formula; space group; system; lab value; theory; remark; surface energy [J/m^2]
GdAu3O6; C2/c; (100) surface; -; r²SCAN; may be polar; 1.21
HgMg2 (22-43); P6222, no. 180; -; -; r²SCAN; -; 0.65
gamma-FeHO2 (010); Cmc21, no. 36; -; FeHO2 (lepidocrocite (γ), Cmcm): mean surface energy 0.62 J/m² (surface enthalpy, unhydrated surface); r2SCAN+rVV10; -; 0.47
NaSbZn (100); Pbca, no. 61; -; -; r²SCAN; -; 0.45
AsGaSi4 (10-12); P63mc, no. 186; -; -; r2SCAN+rVV10; may be polar; 1.44
AlCs8O4 (112); I-42m, no. 121; -; -; r²SCAN; perhaps lowered by a distortion; 0.03
Ti2Nb3Cu2; I4/mmm; (001) surface; -; r²SCAN; -; 2.15
Se5S; P2/c; (010) surface; -; r2SCAN+rVV10; -; 0.16